Simulation summary

the electron-induced gas-phase heterolytic cleavage of CHF2OCH3 to CHF2⁻ and OCH3⁺ with rearrangement of the cation (parent molecule: difluoromethyl methyl ether) was studied in r2SCAN-D4//ωB97X-D3(BJ) (remark: not checked against measurements), where its thermochemical threshold energy at 0 K equals 10.92 eV.
the gas-phase ion-pair formation e⁻ + RuCp2 → RuCp⁺ + Cp⁻ + e⁻ was studied in ωB97M-V//ωB97X-D3(BJ) (remark: not checked against measurements), where its thermochemical threshold energy at 0 K equals 9.81 eV.
A Zn atom (neighbours O at 1.93, 1.95, 1.96 and 1.99 Å; nearest metal Zn at 2.99 Å; 4.02 Å from the defect) at interstitial H (charge 0; as H on metal; nearest metals Zn at 1.8 Å, Ga at 2.6 Å, Zn at 2.8 Å, In at 2.8 Å and In at 3.1 Å) in In-Ga-Zn oxide (amorphous, 4:2:3 metal atomic ratio) was studied in r²SCAN (remark: a learned potential made the glass; the structure isn't a minimum in HSE06; the isotropic part lacks core polarization; this form is never the stable one in HSE06), where its isotropic ⁶⁷Zn hyperfine coupling equals 0.6 MHz, its principal ⁶⁷Zn hyperfine value (smallest in size) equals -0.3 MHz, its principal ⁶⁷Zn hyperfine value (middle in size) equals -1.2 MHz and its principal ⁶⁷Zn hyperfine value (largest in size) equals 3.5 MHz.
H2Se adsorbed on bare anatase TiO2(101) (coverage 0.86 per nm², intact) was studied in rev-vdW-DF2//r2SCAN+rVV10 (remark: not checked against measurements), where its adsorption energy (negative if bound) equals -0.62 eV.
Within HSE, a vacancy of Si next to interstitial O in β-Si3N4 (P63/m) (charge -3, spin 1/2, about Cs symmetry, nucleus: N with 2 Si at 1.61 to 1.62 Å, 2.71 Å from the atom with the most spin, mean of 2 alike) is found to have a net p spin on the atom (in its PAW sphere) of 0.010 electrons.
Within LAK on r2SCAN geometries, an O atom (bonded to 2 Ga and 1 Zn; 1.91 Å from the defect) at interstitial H (charge -1; as a hydroxyl; nearest metals Ga at 2.4 Å, Zn at 2.4 Å, Ga at 2.7 Å, Ga at 2.8 Å and Ga at 2.8 Å) in amorphous Ga-Zn oxide (Ga:Zn = 1:1) (remark: such values missed their lab check; a learned potential made the glass; metals trap two of the electrons, and in HSE06 such forms are almost never as stable as charge +1; includes a lasting rearrangement of the glass) is found to have a quadrupole coupling C_Q of ¹⁷O of 3.62 MHz.
An O atom (bonded to 2 Ga and 2 Zn; 2.87 Å from the defect) at interstitial H (charge -1; as H on metal; nearest metals Ga at 1.7 Å, Zn at 1.8 Å, Zn at 2.1 Å, Zn at 3.3 Å and Ga at 3.7 Å) in a-InGaZnO4 at a low density of 5.53 g/cm³ was studied in r²SCAN (remark: not checked against measurements; a learned potential made the glass; usually not the lowest form at this charge; includes a lasting rearrangement of the glass; without the cell's charged background, about 0.2 eV higher per unit of positive charge; with the core hole its sign may differ), where its initial-state O 1s binding-energy shift (relative to its element's mean in the defect-free film) equals -0.21 eV and its initial-state O 1s binding-energy shift (relative to the same atom without the defect) equals -0.06 eV.
Within PBEsol ΔSCF on r2SCAN geometries, a Mo atom (bonded to 1 O at 2.22 Å, 10 Mo at 2.66 to 3.30 Å and 1 Si at 2.97 Å; in the electrode's outer plane) in a stack of Mo(110)/a-SiO2/Mo(110) (+1.8 O/nm²) (remark: atoms' shifts narrowly missed their lab check; one small model of the interface; the stack has a lower, rebuilt form) is found to have a core-level Mo 3d5/2 binding energy (from the Fermi level, calibrated to one measured line) of 228.16 eV, a core-level Mo 3d binding-energy shift (relative to the mean line inside the electrode) of 0.04 eV, an initial-state part of the Mo 3d shift (relative to the mean line inside the electrode) of 0.19 eV and a final-state (screening) part of the Mo 3d shift (relative to the mean line inside the electrode) of -0.15 eV.
Within RPBE//rev-vdW-DF2, CHC on the Si-terminated C49-TiSi2(021) surface (a < c < b) (remark: the same calculation in rev-vdW-DF2 missed its lab check) is found to have a formation energy (against CH4(g) and H2(g)) of 3.30 eV.
Within r2SCAN+rVV10, O-deficient orthorhombic Pca2_1 Hf0.75Zr0.25O2 with uncompensated vacancies on 4.69% of the O sites (stress-free, one quasi-random Hf24Zr8O61 cell, uniform polarization reversal through the tetragonal structure) (remark: this method missed its lab check; real films switch at far lower fields) is found to have an intrinsic coercive field from the path's steepest slope (forward) of 13.5 MV/cm and an intrinsic coercive field from the path's steepest slope (backward) of 14.1 MV/cm.
Vacancy-mediated Zn diffusion on the Ru sublattice in hexagonal close-packed elemental ruthenium (path: the lowest for long-range travel) was studied in RPBE (remark: a rival form or path lies close; the same calculation in PBEsol missed its lab check), where its lowest principal value of the saddle's elastic dipole less the ground state's orientation average (positive if it expands the crystal) equals -1.1 eV, its middle principal value of the saddle's elastic dipole less the ground state's orientation average (positive if it expands the crystal) equals 0.2 eV and its highest principal value of the saddle's elastic dipole less the ground state's orientation average (positive if it expands the crystal) equals 11.6 eV.
Within DD-PBE0 on HSE06 geometries, a V_Al center in corundum (aluminium oxide) (charge +1, spin 1, about C1 symmetry) (remark: the state is in doubt) is found to have a net spin on all the Al atoms of -0.03 electrons and a net spin on all the O atoms of 2.03 electrons.
Within r2SCAN+rVV10, (Mn_MoV_Te) pair in suspended monolayer 2H-MoTe2 (remark: not checked against measurements) is found to have a binding energy (positive if they attract) (between neutral defects) of 0.91 eV.
The reaction GeH4(g) → GeH3* + H* (dissociative adsorption) at the two atoms of one dimer (bare Si and bare Si) on clean Si-terminated Ge(001)-(2×1) (2.56 nm² cell) was studied in transition-state theory on HSE06-D3(BJ)//r2SCAN+rVV10 (remark: r2SCAN+rVV10 missed its lab check on barriers), where its log10 of the rate of crossing the barrier in s⁻¹ (from the gas at 1 Torr, per free site, 300 °C) equals 4.2, its log10 of the rate of crossing the barrier in s⁻¹ (from the gas at 1 Torr, per free site, 400 °C) equals 4.0, its log10 of the rate of crossing the barrier in s⁻¹ (from the gas at 1 Torr, per free site, 500 °C) equals 3.8, its log10 of the rate constant of crossing the barrier in s⁻¹ (from the adsorbed state, 300 °C) equals 9.2, its log10 of the rate constant of crossing the barrier in s⁻¹ (from the adsorbed state, 400 °C) equals 9.6 and its log10 of the rate constant of crossing the barrier in s⁻¹ (from the adsorbed state, 500 °C) equals 10.0.
Within r2SCAN + a Boltzmann size-effect model, YNi2Ge2 (No. 139) (averaged over orientations, single crystal with fully diffuse surfaces) (remark: not checked against measurements; its bulk resistivity comes from a calculation that missed its lab check) is found to have a thin-film resistivity at 295 K (5 nm thick) of 37.0 μΩ cm, a thin-film resistivity at 295 K (10 nm thick) of 30.7 μΩ cm, a thin-film resistivity at 295 K (20 nm thick) of 27.4 μΩ cm and a thin-film resistivity at 295 K (50 nm thick) of 25.5 μΩ cm.
Within CCSD(T)//ωB97X-D3(BJ), gaseous ReOF (name: fluorooxorhenium) (remark: not checked against measurements) is found to have a vertical ionization energy of 9.13 eV, an adiabatic ionization energy of 9.11 eV, a vertical electron affinity of 1.97 eV, an adiabatic electron affinity of 2.32 eV and an anion vertical detachment energy of 2.40 eV.
Sb on C's site in 3C-SiC (F-43m) (charge +1, no free-carrier scattering, 1e20 defects/cm³) was studied in r2SCAN + T-matrix and Boltzmann transport (remark: this method missed its lab check on dopants that give free carriers; the defect's scattering is probably a little low; may not be converged in the phonon mesh), where its lattice thermal conductivity at 300 K (with only the defect's force-constant change) equals 318 W/(m K).
Within dielectric-dependent range-separated hybrid r2SCAN, O2 on Se's site in free-standing monolayer InSe (remark: one charge is never the lowest in HSE06 (negative U); such values missed their lab check) is found to have a transition level above valence band (0/-1) of 3.18 eV, a transition level below conduction band (0/-1) of 0.00 eV, a transition level relative to the vacuum level (0/-1) of -3.77 eV, a transition level above valence band (-1/-2) of 2.75 eV, a transition level below conduction band (-1/-2) of 0.43 eV and a transition level relative to the vacuum level (-1/-2) of -4.20 eV.
Within r2SCAN on HSE06 geometries, a nearest-neighbor Cu_Zn–H_i pair in wurtzite zinc monoxide (No. 186) (charge +1, spin 1/2, about Cs symmetry, nucleus: Zn with 4 O at 1.97 to 2.02 Å, 3.56 Å from the atom with the most spin) (remark: the isotropic part lacks core polarization) is found to have an isotropic ⁶⁷Zn hyperfine coupling a of -1.04 MHz and an axial ⁶⁷Zn hyperfine coupling b (A∥ = a + 2b) of 1.03 MHz.
A free-standing (100) slab, 0.96 nm thick, of Ir (iridium) (No. 225) (5 atomic layers) was studied in r²SCAN (remark: not checked against measurements), where its excess energy over the bulk crystal (0 K) equals 0.577 eV/atom and its excess energy per nominal surface area (0 K) equals 3.11 J/m².
The reaction Hf* + 4 Cl* + CH3SH(g) → Hf vacancy + HfCl3(SCH3)(g) + HCl(g) at a top Hf atom (originally bonded to 4 O and 3 Cl) on Cl-terminated m-HfO2(-111) (9.2 Cl nm⁻²) (1.31 nm² cell) was studied in r2SCAN+rVV10 (remark: this method missed its lab check on which materials etch; includes the strain of a crowded layer; may include a rearrangement of the surface), where its overall reaction energy per atom removed equals 2.18 eV.
Within r2SCAN ΔSCF on r2SCAN+rVV10 geometries, a Cl atom (in BClHO; bonded to B) of the adsorbed product of the step O-BCl2* + H2O → O-BCl(OH)* + HCl (earlier: BCl3 binds at O-H and loses Cl as HCl) on α-cristobalite SiO2(101) with 4.9 single silanols per nm² (coverage 0.61 per nm²) (remark: not checked against measurements; the product may have lower forms) is found to have a core-level Cl 2p3/2 binding-energy shift (relative to Cl bonded to B in gaseous BCl3) of -1.10 eV, an initial-state part of the Cl 2p3/2 shift (relative to Cl bonded to B in gaseous BCl3) of -0.53 eV and a final-state (screening) part of the Cl 2p3/2 shift (relative to Cl bonded to B in gaseous BCl3) of -0.57 eV.
Within HSE, W substituting for In, with extra H, close to the interface of amorphous Al2O3 with bixbyite-type In2O3(001) (3.7 Å into the bixbyite In2O3 from interface 1) (remark: one site in one model; the passivant doesn't stay bonded at the defect) is found to have a net spin moment (charge state +3) of 1 μB and a largest Hirshfeld spin of one atom, on W (charge state +3) of 0.77 μB.
Within harmonic transition-state theory on r2SCAN+rVV10//rev-vdW-DF2, the dissociation of adsorbed NH2N into adsorbed NH2 and N on Cu(111) (remark: the same calculation in rev-vdW-DF2 missed its lab check on barriers) is found to have a log10 of the forward rate constant in s⁻¹ (200 °C) of -0.3, a log10 of the forward rate constant in s⁻¹ (300 °C) of 2.0, a log10 of the forward rate constant in s⁻¹ (400 °C) of 3.6 and a log10 of the backward rate constant in s⁻¹ (300 °C, per site at unit coverages) of 0.6.
Within CCSD(T)//ωB97X-D3(BJ), the gas-phase ion-pair formation e⁻ + TeH(NMe2) → Te(NMe2)⁺ + H⁻ + e⁻ (remark: not checked against measurements) is found to have a thermochemical threshold energy at 0 K of 9.17 eV.
Within LAK on r2SCAN geometries, an O atom (bonded to 2 In and 1 Ga; 3.06 Å from the defect) at interstitial H (charge -1; as a hydroxyl; nearest metals Ga at 2.5 Å, In at 2.5 Å, Ga at 2.5 Å, Ga at 2.8 Å and In at 2.9 Å) in In-Ga-O in the amorphous phase (In:Ga at. ratio 1:5) (remark: such values missed their lab check; a learned potential made the glass; metals trap two of the electrons, and in HSE06 such forms are almost never as stable as charge +1) is found to have a quadrupole coupling C_Q of ¹⁷O of 5.44 MHz.
Within r²SCAN, F on O's site in amorphous In-Ga-Zn oxide (In:Ga:Zn = 1:1:4) (charge -1, as a fluoride ion, with two electrons trapped near it, with F bonded to Zn at 2.07 Å, Zn at 2.11 Å, Zn at 2.29 Å) (remark: a learned potential made the glass; in a larger cell the conduction band may take its electrons) is found to have a highest harmonic wavenumber of the defect's atoms, with the host held of 305 cm-1 and a Bader charge of that F of -0.82 e.
the reaction CH3NCH* → CH3NC* + H* on MnP-type RhSi(011) was studied in non-spin-polarized r2SCAN+rVV10//rev-vdW-DF2 in VASP (remark: the same calculation in rev-vdW-DF2 missed its lab check; these minima needn't be the lowest), where its forward barrier from the local minimum just before the transition state equals 1.315 eV and its reverse barrier from the local minimum just after the transition state equals 0.199 eV.
Within binary-encounter-Bethe (BEB) theory on Hartree-Fock orbitals with an ωB97M-V threshold, gaseous LaOCl (name: chlorooxolanthanum) (remark: not checked against measurements; Hartree-Fock's electronic state may differ from DFT's) is found to have an electron-impact ionization rate coefficient (Maxwellian electrons, kT = 2 eV) of 4.2e-16 m³/s, an electron-impact ionization rate coefficient (Maxwellian electrons, kT = 3 eV) of 3.2e-15 m³/s, an electron-impact ionization rate coefficient (Maxwellian electrons, kT = 5 eV) of 1.8e-14 m³/s and an electron-impact ionization rate coefficient (Maxwellian electrons, kT = 10 eV) of 8.4e-14 m³/s.
the deposition of MoSi2(s) from MoCl4(g) and 4 SiH3CH3(g), releasing 2 SiCl2(g), 6 H2(g) and 4 CH3(g) was studied in RPBE//rev-vdW-DF2 (remark: this method missed its lab check, putting depositions too far uphill), where its electronic reaction energy equals 7.32 eV, its reaction free energy with each gas at 1 bar (200 °C) equals 2.47 eV, its reaction free energy with each gas at 1 bar (300 °C) equals 1.61 eV and its reaction free energy with each gas at 1 bar (400 °C) equals 0.74 eV.
a free-standing (110) film of 6 cation layers cut from tetragonal (P42/nmc) Hf0.5Zr0.5O2 (indexed on a 3.6 × 3.6 × 5.2 Å cell, Hf and Zr in alternate planes, with 1 × (O replaced by 2 F) on each face per 26 Å² cell) was studied in r2SCAN+rVV10 (remark: not checked against measurements; it may have no barrier to the lower form; only metastable), where its surface energy (mean of both faces, relative to the crystal and free HF and H2O at 0 K) equals 0.47 J/m², its energy relative to the bulk monoclinic (P21/c) phase and free HF and H2O at 0 K equals 223.1 meV per cation, its energy change from the bare film (per O replaced by 2 F, taking up HF and giving off H2O, negative if favorable) equals -2.819 eV, its energy above the lowest structure found for this film equals 130 meV per cation, its magnitude of the difference between its faces' vacuum levels equals 0.06 eV and its change in ionisation energy from the bare film (from the bulk band edge, mean of both faces) equals 0.41 eV.
Within scalar-relativistic r2SCAN, a single gas-phase pair of neutral In and Bi atoms (lowest electronic state found, spin-unrestricted) is found to have a net number of unpaired spins (1.1 Å apart) of 0.00, a net number of unpaired spins (1.2 Å apart) of 0.00, a net number of unpaired spins (1.3 Å apart) of 0.00, a net number of unpaired spins (1.4 Å apart) of 0.00, a net number of unpaired spins (1.5 Å apart) of 0.00 and a net number of unpaired spins (1.6 Å apart) of 0.00.